{"formula": "O4SbTiTl", "sg": "P2_1/m", "xc": "r2SCAN+rVV10", "V/N [A^3/atom]": 18}
{"formula": "PbxMg1−xS (x = 0.636)", "sg": "Fm-3m", "case": "disordered solid solution", "xc": "r2SCAN+rVV10", "V/N [A^3/atom]": 23}
{"formula": "C22H24La2O16", "sg": "P-1", "xc": "r2SCAN+rVV10", "V/N [A^3/atom]": 10}
{"formula": "SrxBa1−xCu2Ga (x = 0.25)", "sg": "R-3m", "case": "disordered solid solution", "xc": "DFT (r2SCAN)", "V/N [A^3/atom]": 22}
{"formula": "Sc0.233Ca0.767S", "sg": "Fm-3m", "case": "random alloy", "xc": "DFT (r2SCAN)", "V/N [A^3/atom]": 22}
{"formula": "Ba4HfO6", "sg": "R-3c", "xc": "DFT (r2SCAN)", "V/N [A^3/atom]": 18}
{"formula": "BaTa2O6", "sg": "Pbam", "xc": "DFT (r2SCAN)", "V/N [A^3/atom]": 14}
{"formula": "Sr0.762Ba0.238TiO3", "sg": "Pm-3m", "case": "random alloy", "xc": "DFT (r2SCAN)", "V/N [A^3/atom]": 12}